Simulation summary

formula, symmetry, case, functional, remark, phonon thermal conductivity along the c-axis at 300 K [W/(m·K)], lab value
As2Ga3In3P4, P3m1, -, r2SCAN, doubtful, 12.26, -
AlB2N2P, I-4m2, at p = 10 GPa, r2SCAN, doubtful, 75.78, -
ordered In0.2Ga0.8Sb, R3m, -, r2SCAN, doubtful, 12.82, "In0.2Ga0.8Sb (alloy, F-43m): thermal conductivity = 0.068 W/(cm K) (polycrystal, 300 K)"
ordered AlP0.75Sb0.25, R3m, -, r2SCAN, doubtful, 14.33, -
Ag2HgS4Si, I-42m, -, PBEsol, doubtful: two programs disagree under PBEsol, 0.565, -
IrRbSe2, R-3m, -, PBEsol, doubtful: two programs disagree under PBEsol, 2.046, -
AsGa7P2Sb4, R3m, -, PBEsol, doubtful, 12.29, -
Al2As5BGa2, R3m, -, PBEsol, doubtful, 12.01, -
AlClS, R3m, -, r²SCAN+D3(BJ), doubtful: two programs disagree under rev-vdW-DF2, 1.504, -
Ge5N8Zr, R-3m, -, r2SCAN, doubtful, 10.60, -
As4Ga4SZn, R3m, -, r2SCAN, doubtful, 16.75, -
dipotassium disulfide, P-6m2, -, PBEsol, doubtful: two programs disagree under PBEsol, 0.819, -